Computed values

F⁻ attack on a Si(OH)$_3$-OSi(OH)$_3$ cluster representing SiO$_2$ with Si–O bond rupture in aqueous medium (with 6 extra explicit water molecules and 1 M etchant, via an associative route) was studied in r2SCAN-D4/SMD//B3LYP-D4 (remark: this method missed its lab check), where its effective activation Gibbs energy at 25 °C (maximum rise above the lowest preceding minimum, reactants included) equals 59.5 kJ/mol and its log10 of the per-bond transition state theory rate in s⁻¹ at 25 °C in 1 M etchant equals 2.4.

the NH$_2$O⁻-induced splitting of the Si–N bond of the water-solvated silicon nitride cluster Si(OH)$_3$-NHSiH$_3$ (with 3 extra explicit water molecules and 1 M etchant, via an associative route) was studied in LC-ωPBE-D3(BJ)/SMD//B3LYP-D4 (remark: this method missed its lab check; ωB97M-V's Si-N barriers are far below those from measured etch rates), where its effective activation Gibbs energy at 25 °C (maximum rise above the lowest preceding minimum, reactants included) equals 53.0 kJ/mol and its log10 of the per-bond transition state theory rate in s⁻¹ at 25 °C in 1 M etchant equals 3.5.

Within LC-ωPBE-D3(BJ)/SMD//B3LYP-D4, the aqueous cleavage of the Ge-Ge bond of Ge(GeH3)(OH)2-GeH3 (a cluster model of germanium) by HF with H3O⁺ (1 M pre-complexed etchant, +3 explicit H2O, associative route) (remark: this method missed its lab check; ωB97M-V's barriers for Ge and SiGe are far above those from measured etch rates) is found to have a maximum Gibbs energy rise from the reactants or any on- or off-path minimum to a later transition state at 25 °C of 163.6 kJ/mol and a log10(k$_{Eyring}$/s⁻¹) per bond at 25 °C with 1 mol/L pre-associated etchant of -15.9.

Within r2SCAN-D4/SMD//B3LYP-D4, Si–H bond oxidation in SiHF$_2$-H by aqueous HO$_2$⁻ (3 additional explicit waters, etchant concentration 1 mol L⁻¹, via a stepwise oxidation mechanism, not the lowest route located) (remark: this method missed its lab check; rough, as a constrained structure stands in for a saddle) is found to have an effective activation Gibbs energy at 25 °C (maximum rise above the lowest preceding minimum, reactants included) of 72.6 kJ/mol.

the aqueous cleavage of the Si-Si bond of Si(OSiH3)(SiH3)(OH)-SiH3 (a cluster model of silicon with oxygen) by HF (with 3 extra explicit water molecules and 1 M etchant, via an associative route) was studied in PBE0-D3(BJ)/SMD//B3LYP-D4 (remark: this method missed its lab check), where its effective activation Gibbs energy at 25 °C (maximum rise above the lowest preceding minimum, reactants included) equals 77.1 kJ/mol and its log10 of the per-bond transition state theory rate in s⁻¹ at 25 °C in 1 M etchant equals -0.7.

Within ωB97M-V/SMD//B3LYP-D4, the aqueous cleavage of the Si-N bond of SiF3-N(SiH3)2 (a cluster model of silicon nitride) by HF with HCl (3 further explicit waters, etchant at 1 mol/L, its parts already together, associative path) (remark: this method missed its lab check; ωB97M-V's Si-N barriers are far below those from measured etch rates) is found to have an effective activation Gibbs energy at 25 °C (maximum rise above the lowest preceding minimum, reactants included) of 40.2 kJ/mol and a log10(k$_{Eyring}$/s⁻¹) per bond at 25 °C with 1 mol/L pre-associated etchant of 5.8.

Within PBE0-D3(BJ)/SMD//B3LYP-D4, the aqueous cleavage of the Si-O bond of Si(NH2)(OH)2-OSiH3 (a cluster model of silicon oxynitride) by HF (3 further explicit waters, etchant at 1 mol/L, an alternative to the lowest path found, associative path) (remark: this method missed its lab check) is found to have an effective activation Gibbs energy at 25 °C (maximum rise above the lowest preceding minimum, reactants included) of 80.3 kJ/mol.

Within LC-ωPBE-D3(BJ)/SMD//B3LYP-D4, F⁻ attack on an Y(OH)$_2$(H$_2$O)-OY(OH)$_2$(H$_2$O) cluster representing Y$_2$O$_3$ with Y–O bond rupture in aqueous medium (microsolvated by 3 extra waters, 1 mol/L etchant, metal binds the entering ligand first) (remark: this method missed its lab check; the metal has fewer neighbors than in many solids, so may react far more easily than its film; the metal may hold too few waters; ωB97M-V's barriers on metals are below measured ones; forms with a further bridge, which can be much lower, were left out) is found to have an effective activation Gibbs energy at 25 °C (maximum rise above the lowest preceding minimum, reactants included) of 66.8 kJ/mol and a log10 of the per-bond transition state theory rate in s⁻¹ at 25 °C in 1 M etchant of 1.1.

H$_3$PO$_4$ attack on a SiF$_3$-OSi(OSiH$_3$)$_3$ cluster representing SiO$_2$ with Si–O bond rupture in aqueous medium (with 3 extra explicit water molecules and 1 M etchant, via an associative route) was studied in ωB97M-V/SMD//B3LYP-D4 (remark: this method missed its lab check), where its effective activation Gibbs energy at 25 °C (maximum rise above the lowest preceding minimum, reactants included) equals 46.7 kJ/mol, its log10 of the per-bond transition state theory rate in s⁻¹ at 25 °C in 1 M etchant equals 4.6 and its log10 of the bimolecular Eyring rate constant per bond (L mol⁻¹ s⁻¹, 25 °C, dilute limit) equals 4.6.

Within PBE0-D3(BJ)/SMD//B3LYP-D4, Si nitride Si-N bond cleavage by HF + H$_3$O⁺ (Si(NH$_2$)$_2$(OH)-NHSiH$_3$ cluster, water as solvent) (3 further explicit waters, etchant at 1 mol/L, its parts already together, a second alternative to the lowest path found, associative path) (remark: this method missed its lab check; ωB97M-V's Si-N barriers are far below those from measured etch rates) is found to have an effective activation Gibbs energy at 25 °C (maximum rise above the lowest preceding minimum, reactants included) of 43.5 kJ/mol.

Within ωB97M-V/C-PCM//B3LYP-D4, the aqueous cleavage of the Si-O bond of Si(OSiH3)3-OH (a cluster model of SiO2) by H2PO4⁻ (3 further explicit waters, etchant at 1 mol/L, associative path) (remark: this method missed its lab check) is found to have an effective activation Gibbs energy at 25 °C (maximum rise above the lowest preceding minimum, reactants included) of 47.3 kJ/mol and a log10 of the per-bond transition state theory rate in s⁻¹ at 25 °C in 1 M etchant of 4.5.

Within PBE0-D3(BJ)/SMD//B3LYP-D4, the aqueous cleavage of the Si-B bond of Si(OH)3-BH3⁻ (a cluster model of boron-doped silicon) by HF2⁻ (with 3 extra water molecules treated explicitly, 1 mol L⁻¹ etchant, direct pathway involving no adduct) (remark: this method missed its lab check; continuum solvation is poor at so high a charge) is found to have an effective activation Gibbs energy at 25 °C (maximum rise above the lowest preceding minimum, reactants included) of 96.6 kJ/mol and a log10 of the per-bond transition state theory rate in s⁻¹ at 25 °C in 1 M etchant of -4.1.